Formula; Space group; Case; Functional; Volume in the local-density approximation [Å3/atom]; Formation energy in the local density approximation [eV/atom]
GaHf₅Ge₃; No. 193; compare: mixture; LDA; 17.39; -0.724
Ba4Al2Hf2O11; P63/mmc; compare: mixture; LDA; 13.87; -3.491
IrRhPaBa; No. 59; compare: elements; LDA; 23.76; -0.572
Ti₂LaNaO₆; No. 11; compare: structure; LDA; 11.71; -3.344